Calculated properties

Formula	Symmetry	Case	measured	Functional	Remark	Mean electron mass [electron masses]
TiSnSr<sub>2</sub>O<sub>6</sub>	#123	-	-	PBEsol	doubtful	0.64
ordered SrHf<sub>0.5</sub>Ti<sub>0.5</sub>O<sub>3</sub>	#123	-	-	PBE	doubtful	0.69
ZrSiC<sub>2</sub>	#186	-2.4% biaxial strain in the (0001) plane	-	PBE	-	0.45
CdBaAsF	#129	+3% uniaxial strain along [001]	-	rev-vdW-DF2	-	0.18
WHfO<sub>5</sub>	#8	+1% biaxial strain in the (100) plane	-	PBEsol	doubtful	0.75
Al<sub>2</sub>BiLaO<sub>6</sub>	#155	-	-	PBE+D4	-	0.32
ordered LiTa<sub>0.5</sub>Nb<sub>0.5</sub>O<sub>3</sub>	#25	-	-	PBE	doubtful	0.51
Si5Ge7N16	P1	-	-	PBE	-	0.35
Al3PAs2	Imm2	-	-	SCAN	doubtful	0.32
SrCaHf2O6	Fm-3m	-	-	AM05	-	0.47
orthorhombic MgSiN<sub>2</sub>	#33	-	-	GLLB-SC	-	0.37
Mg<sub>2</sub>AsI	#156	-	-	PW91	-	0.12
ThTi2O6	C2/m	-	-	LDA	-	1.72
TiO<sub>2</sub>	#225	on the lattice of ZrO2	unstrained TiO2 (anatase, I41/amd): electron mass = 1 m_e (approximate)	LDA (VWN)	-	0.86
CdZn5S3Se3	P3m1	+1.5% shear strain between [1-100] and [11-20]	-	PBE	-	0.12
ordered Hf<sub>0.25</sub>Zr<sub>0.75</sub>O<sub>2</sub>	#38	-3% biaxial strain in the (001) plane, other dimensions held	-	PBEsol	-	0.84
Zr<sub>3</sub>Si<sub>5</sub>C<sub>8</sub>	#156	-	-	PBE	-	0.88
ordered ZnSe<sub>0.6</sub>Te<sub>0.4</sub>	#44	-	-	r2SCAN	-	0.12
InAlO3	R-3c	-	-	PBE	-	0.27
ordered Mg<sub>0.5</sub>Zn<sub>0.5</sub>SnO<sub>3</sub>	#146	-	-	PBEsol	-	0.24
BiTiO<sub>3</sub>	#148	-	-	optB88-vdW	-	0.48
InGaO<sub>3</sub>	#167	-	-	r2SCAN	-	0.18
periclase (MgO)	-	-	-	r2SCAN	-	0.37
SnSi<sub>5</sub>C<sub>6</sub>	#156	at 6 GPa	-	GFN1-xTB (tight binding)	-	0.73